## CaIn2O4 in Cmcm, #63
r²SCAN results
u_rms(Ca) along a at 298 K: 0.070 Å
root-mean-square displacement of calcium atoms along b at 298 K: 0.077 Å
298 K rms displacement ⟨u_c²⟩^(1/2) of calcium atoms: 0.097 Å
u_rms(In) along a at 298 K: 0.065 Å
root-mean-square displacement of indium atoms along b at 298 K: 0.063 Å
298 K rms displacement ⟨u_c²⟩^(1/2) of indium atoms: 0.066 Å

## BaMn2P2 in I4/mmm
r²SCAN results
298 K rms displacement ⟨u_c²⟩^(1/2) of barium atoms: 0.109 Å
root-mean-square displacement of barium perpendicular to the c axis at 298 K: 0.109 Å
298 K rms displacement ⟨u_c²⟩^(1/2) of manganese atoms: 0.099 Å
root-mean-square displacement of manganese perpendicular to the c axis at 298 K: 0.082 Å
298 K rms displacement ⟨u_c²⟩^(1/2) of phosphorus atoms: 0.091 Å
root-mean-square displacement of phosphorus perpendicular to the c axis at 298 K: 0.087 Å